Calculations on BF4Na (space group I41/a, no. 88) with r2SCAN yield an E_hull (compound itself excluded from the hull) of 17 meV atom⁻¹.

Calculations on AcBiNb2O8 (space group C2) with r2SCAN yield an E_hull (compound itself excluded from the hull) of 22 meV atom⁻¹.

Calculations on O6ReV (space group P1, no. 1) with r2SCAN yield an E_hull (compound itself excluded from the hull) of 37 meV atom⁻¹.

Calculations on Hf3N4 (space group R-3m, no. 166) with r2SCAN+rVV10 yield an E_hull (compound itself excluded from the hull) of 77 meV atom⁻¹.

Calculations on GaZr3 (space group I-4, no. 82) with r2SCAN yield an E_hull (compound itself excluded from the hull) of 40 meV atom⁻¹ and a density of states at the Fermi energy of 0.97 per eV per atom.

With r2SCAN+rVV10, we obtain for Ag2AsBaSn (space group I4mm, no. 107) an E_hull (compound itself excluded from the hull) of 43 meV atom⁻¹ and a density of states at the Fermi energy of 0.25 per eV per atom.

Calculations on LiMoO3 (space group Imm2, no. 44) with r2SCAN yield an E_hull (compound itself excluded from the hull) of 77 meV atom⁻¹ and a density of states at the Fermi energy of 0.25 per eV per atom.

With r2SCAN, we obtain for B2O12W3 (space group P1, no. 1) an E_hull (compound itself excluded from the hull) of 37 meV atom⁻¹.

Calculations on CsWO3(OH) (space group P21/c) with r2SCAN yield an E_hull (compound itself excluded from the hull) of 31 meV atom⁻¹.

With r2SCAN, we obtain for C2LaNi (space group Amm2, no. 38) an E_hull (compound itself excluded from the hull) of -33 meV atom⁻¹ and a density of states at the Fermi energy of 0.51 per eV per atom.

With r2SCAN, we obtain for B2KNaO4 (space group R3, no. 146) an E_hull (compound itself excluded from the hull) of 26 meV atom⁻¹.

Calculations on AlH3Li4O2 (space group R-3m, no. 166) with r2SCAN+D4 yield an E_hull (compound itself excluded from the hull) of 40 meV atom⁻¹.

Calculations on TlBaLaF6 (space group P-6) with r2SCAN yield an E_hull (compound itself excluded from the hull) of 0 meV atom⁻¹.

Calculations on O2Zr (space group P21/m, no. 11) with r2SCAN+rVV10 yield an E_hull (compound itself excluded from the hull) of 20 meV atom⁻¹.